| Crystal | Space group | Case | Functional | Remark | Result |
|---|---|---|---|---|---|
| (001)-oriented RuCoAl surface | #63 | 6.4 Å film | GGA-PBEsol | - | average nearest-neighbor distance ⟨d_NN⟩ 2.436 angstrom; distance between the top and bottom atomic planes of the slab 4.723 angstrom; smallest interatomic separation 2.336 angstrom |
| AlCu | R-3m | (10-10) surface, 4.0 Å film | GGA-PBE | - | average nearest-neighbor distance ⟨d_NN⟩ 2.508 angstrom; distance between the top and bottom atomic planes of the slab 2.516 angstrom; smallest interatomic separation 2.492 angstrom |
| Ga₂Al₂P₃Cl₃ | - | thin film exposing the (100) face, about 10 Å thick (on the ordered crystal's own axes), with Sb for the outermost P | GGA-PBEsol | - | average nearest-neighbor distance ⟨d_NN⟩ 2.372 angstrom; geometric thickness (center to center of the outermost atoms) 9.276 angstrom; shortest interatomic distance between a substituted site and the remainder of the film 2.635 angstrom |
| (001)-oriented B20 PtGa surface | - | 9.9 Å film | GGA-PBE | - | average nearest-neighbor distance ⟨d_NN⟩ 2.574 angstrom; distance between the top and bottom atomic planes of the slab 8.200 angstrom; smallest interatomic separation 2.524 angstrom |
| (100)-oriented ordered PbSe₀.₇₅Te₀.₂₅ surface | #12 | 14.3 Å film | GGA-PBEsol | - | average nearest-neighbor distance ⟨d_NN⟩ 2.897 angstrom; distance between the top and bottom atomic planes of the slab 14.10 angstrom; smallest interatomic separation 2.757 angstrom |
| (010)-oriented WMo₂ surface | #69 | 6.7 Å film | r²SCAN | - | average nearest-neighbor distance ⟨d_NN⟩ 2.674 angstrom; distance between the top and bottom atomic planes of the slab 4.317 angstrom; smallest interatomic separation 2.673 angstrom |
| Sc2CN | P4/mmm | (110) surface, 11.5 Å film | GGA-PBE | - | average nearest-neighbor distance ⟨d_NN⟩ 2.257 angstrom; distance between the top and bottom atomic planes of the slab 9.269 angstrom; smallest interatomic separation 2.165 angstrom |
| (100)-oriented ordered W₀.₅Mo₀.₅ surface | #65 | 9.4 Å film | GGA-PBEsol | - | average nearest-neighbor distance ⟨d_NN⟩ 2.642 angstrom; distance between the top and bottom atomic planes of the slab 7.565 angstrom; smallest interatomic separation 2.610 angstrom |
| W2Cr5 | C2/m | (110) surface, 4.0 Å film | GGA-PBEsol | doubtful | average nearest-neighbor distance ⟨d_NN⟩ 2.233 angstrom; distance between the top and bottom atomic planes of the slab 2.521 angstrom; smallest interatomic separation 2.114 angstrom |
| (0001)-oriented ScInO₃ surface | #148 | 4.8 Å film | r²SCAN | - | average nearest-neighbor distance ⟨d_NN⟩ 2.015 angstrom; distance between the top and bottom atomic planes of the slab 3.178 angstrom; smallest interatomic separation 1.993 angstrom |
| (010)-oriented ZnSnAsP surface | #9 | 4.1 Å film | r²SCAN | - | average nearest-neighbor distance ⟨d_NN⟩ 2.387 angstrom; distance between the top and bottom atomic planes of the slab 2.467 angstrom; smallest interatomic separation 2.303 angstrom |
| (010)-oriented FeNiB surface | #46 | 10.0 Å film | GGA-PBEsol | - | average nearest-neighbor distance ⟨d_NN⟩ 2.038 angstrom; distance between the top and bottom atomic planes of the slab 9.045 angstrom; smallest interatomic separation 1.886 angstrom |